First-principles data

| Crystal | Case | Functional | Remark | ¹⁷O quadrupolar coupling constant C_Q [MHz] |
|---|---|---|---|---|
| amorphous InGaZnO4 of low density (4.75 g/cm³) | O atom (bonded to 2 Ga and 2 Zn; 3.72 Å from the defect) at interstitial H (charge -1; as a hydroxyl; nearest metals Ga at 2.4 Å, Ga at 2.5 Å, Zn at 2.5 Å, Zn at 3.2 Å and In at 3.4 Å) | LAK on r2SCAN geometries | such values missed their lab check; a learned potential made the glass; metals trap two of the electrons, and in HSE06 such forms are almost never as stable as charge +1; includes a lasting rearrangement of the glass; the sign means little, as η is near 1 | -2.12 |